DFT results

* B2 CoFe, at 3 GPa: PBE (remark: without LO-TO splitting) highest optical phonon frequency at Γ 261 cm^-1
* ScAlN2 [P4/mmm], at 6 GPa: PBEsol (remark: without LO-TO splitting) highest optical phonon frequency at Γ 654 cm^-1
* hexagonal ordered W0.5Mo0.5Se2 [P-6m2, #187]: PET-OMAD-S+D3(BJ) (machine-learned potential) (remark: without LO-TO splitting) highest optical phonon frequency at Γ 358 cm^-1
* cubic NaSbF6 [Fm-3m, #225], -0.8% uniaxial strain along [110]: PBEsol (remark: without LO-TO splitting) highest optical phonon frequency at Γ 630 cm^-1
* GaAsP2Se6 [R3]: rVV10 (remark: without LO-TO splitting) highest optical phonon frequency at Γ 424 cm^-1
* trigonal ordered MoSe1.5Te0.5 [P3m1, #156], -1% biaxial strain in the (0001) plane: PET-OMAD-S+D3(BJ) (machine-learned potential) (remark: without LO-TO splitting) highest optical phonon frequency at Γ 353 cm^-1
* tetragonal SMoO6 [P4/mmm, #123]: MACE-MPA-0 (machine-learned potential) (remark: without LO-TO splitting) highest optical phonon frequency at Γ 807 cm^-1
* cubic AgSe [F-43m, #216]: PET-MAD-S 1.6 (machine-learned potential) (remark: without LO-TO splitting) highest optical phonon frequency at Γ 165 cm^-1